When tetragonal AlNaSi (P4/nmm, #129) is calculated with DFT-LDA, the electronic density of states near the Fermi level (within about 0.4 eV) is 0.156 states/eV per atom. We ran HISS on Ta4B7P (P6/mmm) (far pair) and found that its electronic density of states near the Fermi level (within about 0.4 eV) is 0.270 states/eV per atom. We ran r²SCAN on V3Co13 (Amm2) (remark: doubtful) and found that its electronic density of states near the Fermi level (within about 0.4 eV) is 0.875 states/eV per atom, its electron spin polarization in an energy window around E$_{F}$ is -38.34 % and its largest single-site spin moment (m$_{max}$) is 1.933 μ_B. We ran HSE on trigonal Al$_{2}$VHf$_{3}$C$_{2}$ (P3m1, #156) and found that its electronic density of states near the Fermi level (within about 0.4 eV) is 0.328 states/eV per atom. When substitutional aluminum on the germanium site in tetragonal V$_{2}$Ta$_{2}$GeSi (P4mm, #99) (1 of 4 replaced) is calculated with HSE, the electronic density of states near the Fermi level (within about 0.4 eV) is 0.356 states/eV per atom. We ran BEEF-vdW on neutral interstitial hydrogen in trigonal Pt$_{4}$SSe$_{7}$ (P3m1, #156) (simulation box of 36 atoms) and found that its electronic density of states near the Fermi level (within about 0.4 eV) is 0.219 states/eV per atom. When a neutral vacant magnesium site in tetragonal MnMgSi (P4/nmm, #129) (simulation box of 24 atoms) is calculated with DFT-LDA, the electronic density of states near the Fermi level (within about 0.4 eV) is 0.541 states/eV per atom, the electron spin polarization in an energy window around E$_{F}$ is -23.77 %, the net spin magnetic moment per cell is 14.81 μ_B and the largest single-site spin moment (m$_{max}$) is 2.147 μ_B. We ran GGA-PBEsol on monoclinic ZnSrF$_{5}$ (C2/c, #15) (remark: doubtful: the average over energy may be far from the value at the Fermi level itself, and can even change the other way) and found that its electronic density of states near the Fermi level (within about 0.4 eV) is 0.767 states/eV per atom. We ran optPBE-vdW on Cd substituting for Ga in Mg2PdGa3 (P63/mmc) (1 in 18) and found that its electronic density of states near the Fermi level (within about 0.4 eV) is 0.289 states/eV per atom. We ran BEEF-vdW on tetragonal CaSr$_{4}$B$_{3}$PN$_{5}$ (P4/mmm, #123) (pair in the close arrangement) and found that its electronic density of states near the Fermi level (within about 0.4 eV) is 0.284 states/eV per atom. We ran r²SCAN+SOC on substitutional gallium on the silicon site in cubic PtCaSi (P2$_{1}$3, #198) (1 of 16 replaced) and found that its electronic density of states near the Fermi level (within about 0.4 eV) is 0.271 states/eV per atom. When substitutional copper on the aluminum site in γ-AlTi (P4/mmm, #123) (1 of 16 replaced) is calculated with TM, the electronic density of states near the Fermi level (within about 0.4 eV) is 0.904 states/eV per atom. When monoclinic BaSb$_{3}$ (C2/m, #12) is calculated with optB88-vdW, the electronic density of states near the Fermi level (within about 0.4 eV) is 0.198 states/eV per atom. When monoclinic Sc$_{5}$B (C2/m, #12) is calculated with r²SCAN, the electronic density of states near the Fermi level (within about 0.4 eV) is 1.303 states/eV per atom. We ran HSE on substitutional tin on the gallium site in hexagonal Ga$_{2}$Ni$_{4}$ZrLa (P-6m2, #187) (1 of 8 replaced) and found that its electronic density of states near the Fermi level (within about 0.4 eV) is 0.521 states/eV per atom. When F substituting for O (site 2 of 2) in 9R-BaRuO3 (R-3m) (1 in 18) is calculated with GGA-PBEsol, the electronic density of states near the Fermi level (within about 0.4 eV) is 0.546 states/eV per atom. When EuZn2Sb2 (P-3m1) (under -2% of biaxial strain in the (0001) plane (on the ordered crystal's own axes)) is calculated with GGA-PBEsol, the electronic density of states near the Fermi level (within about 0.4 eV) is 1.176 states/eV per atom, the electron spin polarization in an energy window around E$_{F}$ is 93.68 % and the largest single-site spin moment (m$_{max}$) is 6.798 μ_B. When substitutional silver on the magnesium site in cubic VMg$_{2}$O$_{4}$ (Fd-3m, #227) (1 of 8 replaced) is calculated with r²SCAN, the electronic density of states near the Fermi level (within about 0.4 eV) is 0.252 states/eV per atom, the electron spin polarization in an energy window around E$_{F}$ is 99.25 %, the net spin magnetic moment per cell is 3.001 μ_B and the largest single-site spin moment (m$_{max}$) is 0.918 μ_B. When orthorhombic In$_{2}$IrO$_{6}$ (Pnnm, #58) is calculated with HISS+SOC, the electronic density of states near the Fermi level (within about 0.4 eV) is 0.207 states/eV per atom. We ran WC on substitutional zinc on the palladium site (site 1 of 4) in tetragonal BiPd$_{9}$Ca$_{2}$ (P4/mmm, #123) (1 of 18 replaced) and found that its electronic density of states near the Fermi level (within about 0.4 eV) is 0.589 states/eV per atom. We ran r²SCAN on 1T-TaS$_{2}$ and found that its electronic density of states near the Fermi level (within about 0.4 eV) is 0.462 states/eV per atom. We ran rev-vdW-DF2 on a neutral tungsten-on-tantalum antisite defect (site 1 of 2) in trigonal MoWTa$_{2}$S$_{8}$ (P3m1, #156) (simulation box of 48 atoms) and found that its electronic density of states near the Fermi level (within about 0.4 eV) is 0.303 states/eV per atom. When Mo8P5 (Pm) is calculated with GAM, the electronic density of states near the Fermi level (within about 0.4 eV) is 0.574 states/eV per atom. We ran SG4 on a neutral Ni-on-Pt antisite in La3Pt2NiIn3 (P31m) (27-atom cell) and found that its electronic density of states near the Fermi level (within about 0.4 eV) is 0.696 states/eV per atom.